Simulation summary

amorphous SiO2 with 4.1 Si-CH3 per nm², C atom (in C5H8O2; bonded to H and 2 C, and to C of the surface) of reacted acetylacetone (enol) (turned into C6H11O2 (with CH3 from the slab, on Si)), coverage 0.69 per nm² by HSE06 ΔSCF on r2SCAN+rVV10 geometries (remark: not checked against measurements; one small patch, and a learned potential made the glass; other products may be lower) → core-level C 1s binding-energy shift (relative to C bonded to H and 2 C in gaseous Hacac) -0.53 eV